Simulation summary

* a Se vacancy with added N near the interface of amorphous HfO2 on monolayer WSe2, 1.6 Å into the monolayer WSe2 from interface 1: TASK (remark: one site in one model; shallow levels aren't counted) charge state of lowest formation energy for E_F at the WSe2 monolayer VBM 0.00 e, lowest-energy charge state when the Fermi level is at the conduction band edge of the WSe2 monolayer -1 e